DFT results

stannite Cu₂CdSnS₄ [I4̄2m, tetragonal], +2.4% uniaxial strain along [100] by PET-MAD-S 1.6 (machine-learned potential) → energy relative to the unstrained cell 1.322 meV/atom, uniaxial stress, positive in tension 0.853 GPa
15R-ZnS [R3m], +4.5% biaxial strain in the (0001) plane by PET-MAD-S 1.6 (machine-learned potential) → energy relative to the unstrained cell 35.35 meV/atom, mean in-plane stress, positive in tension 6.038 GPa
Cd₃ZnS₃Te [P3m1, trigonal], +1.5% biaxial strain in the (0001) plane by DFT-r2SCAN → energy relative to the unstrained cell 3.143 meV/atom, mean in-plane stress, positive in tension 1.263 GPa
Hg₄ZnSe₂Te₃ [R3m, rhombohedral], -2% biaxial strain in the (11-20) plane by PET-OMat-S+D3(BJ) (machine-learned potential) → energy relative to the unstrained cell 5.323 meV/atom, mean in-plane stress, positive in tension -1.341 GPa
MgZnSSe [Pmm2, orthorhombic], +1% biaxial strain in the (001) plane by DFT-PBEsol → energy relative to the unstrained cell 0.714 meV/atom, mean in-plane stress, positive in tension 0.616 GPa
BeZn₃Te₄ [P4̄3m, cubic], +3% biaxial strain in the (001) plane, other dimensions held by MACE-MPA-0 (machine-learned potential) → energy relative to the unstrained cell 16.42 meV/atom, mean in-plane stress, positive in tension 2.924 GPa
In₅GaAs₂Sb₄ [C2, monoclinic], +1.5% biaxial strain in the (001) plane by DFT-r2SCAN → energy relative to the unstrained cell 3.705 meV/atom, mean in-plane stress, positive in tension 1.232 GPa
TaW₃ [Immm, orthorhombic], +2% biaxial strain in the (001) plane, other dimensions held by EAM (force field) → energy relative to the unstrained cell 24.44 meV/atom, mean in-plane stress, positive in tension 11.38 GPa
Al5PSb4 [I-4], +2.4% biaxial strain in the (001) plane by DFT-r2SCAN → energy relative to the unstrained cell 9.093 meV/atom, mean in-plane stress, positive in tension 2.154 GPa
MoO₃ [P6₃, hexagonal], +2.4% biaxial strain in the (10-10) plane by DFT-r2SCAN → energy relative to the unstrained cell 7.771 meV/atom, mean in-plane stress, positive in tension 4.050 GPa
YRhTe [F4̄3m, cubic], -1.6% biaxial strain in the (111) plane by DFT (LDA) → energy relative to the unstrained cell 7.197 meV/atom, mean in-plane stress, positive in tension -3.191 GPa
InBiTa₂O₈ [P1̄, triclinic], +0.8% biaxial strain in the (001) plane by DFT-r2SCAN → energy relative to the unstrained cell 1.272 meV/atom, mean in-plane stress, positive in tension 1.939 GPa